Computed values

orthorhombic Ga3Mg5 in No. 65 by r2SCAN => unscreened plasma frequency 6.87 eV, root mean square (RMS) electron velocity on the Fermi surface 10.3 ×10⁵ m/s, electrical resistivity times electron MFP 11.4 ×10⁻¹⁶ Ω m², lowest plasma frequency ω_p 6.68 eV, maximum Drude plasma frequency 7.16 eV, figure of merit ρλ along the optimal transport axis 10.6 ×10⁻¹⁶ Ω m²